Task: estimate the DFT-PBEsol result for ordered Hf0.5Zr0.5GeO4 (space group I-4).
Answer: calculated electronic band gap 4.03 eV